Within LAK, ordered PtPd3As0.5P0.5 (space group Cm, No. 8) (remark: doubtful: it includes the strain energy of another functional's geometry) is found to have an energy of mixing from PtPd3P and PtPd3As in the C2/m structure of 3.948 meV/atom.